Simulation summary

CaScMg7Sn (Cmcm) by DFT (r2SCAN) -> G 24 GPa, elastic modulus (E) 61 GPa